compound; system; functional; remark; +1/0 trap level above the Al₀.₂₅Ga₀.₇₅N valence band edge [eV]
Al-vacancy defect near the interface between Al₂O₃ and Al₀.₂₅Ga₀.₇₅N(0001); 3.4 Å into Al₀.₂₅Ga₀.₇₅N from interface 1, Ga-face Al₀.₂₅Ga₀.₇₅N (0001) / Al₂O₃, 4-fold N coordination; r2SCAN; "one site in one model; a broken-symmetry spin state; the same calculation in HSE06 missed its lab check"; 0.18
dangling bond on an N atom bonded to two Si and one Ga, near Si₃N₄/polar-Al₀.₂₅Ga₀.₇₅N interfaces; 1.4 Å inside a-Si₃N₄, from interface 1, the metal face (0001) of Al₀.₂₅Ga₀.₇₅N against Si₃N₄; HISS; "one site in one model; the glass itself may hold the carrier; the carrier is trapped on other atoms nearby; the same calculation in HSE06 missed its lab check"; 0.67
Al vacancy near the SiO₂/Al₀.₂₅Ga₀.₇₅N interface, polar faces of Al₀.₂₅Ga₀.₇₅N; interface 1, metal-polar (0001) surface of Al₀.₂₅Ga₀.₇₅N adjoining SiO₂: site 5.8 Å within Al₀.₂₅Ga₀.₇₅N, bonded to 4 N; r2SCAN; "one site in one model; a metastable level in HSE06; a broken-symmetry spin state; the same calculation in HSE06 missed its lab check"; 0.26